Crystal	Symmetry	System	Method	Result
NdCo₉Ga₄	I4/mcm	(110) facet	r2SCAN	surface formation energy 1.8 J/m²
Y₂MnSbO₇	Imma	-	r2SCAN	V/N 12 A^3/atom